4H-SiC [P63mc], +1% biaxial strain in the (10-10) plane | PET-MAD-S 1.6 (machine-learned potential) | average lattice thermal conductivity at room temperature 355.9 W/(m K) | lattice thermal conductivity perpendicular to the c axis at room temperature 377.8 W/(m K) | lattice contribution to the c-axis thermal conductivity at room temperature 312.2 W/(m K) | Tr(κ<sub>L</sub>)/3 at room temperature with zero isotopic mass variance 388.6 W/(m K); vs experimental value: SiC (4H, P63mc): thermal conductivity 4.9 W/(cm K) (very high purity, lightly n-type); unstrained SiC (4H, P63mc): thermal conductivity 471 W/(m K) (single crystal, in the basal plane, 300 K, semi-insulating), thermal conductivity 345 W/(m K) (single crystal, along c, 300 K, semi-insulating)